With DFT-r2SCAN, we obtain for Fe_Ga-Si_Ga in wurtzite GaN (P6_3mc, no. 186) (charge +1, C1 symmetry, local vibrational mode: the highest of 7, mainly a stretch of N-Si) (remark: may lie within the host's longitudinal optical band) a share of the mode's kinetic energy (on an N 1.77 Å from the defect's Si) of 0.60, a share of the mode's kinetic energy (on the defect's Si) of 0.22 and an angle of the motion from the c axis (for the defect's Si) of 77 degrees.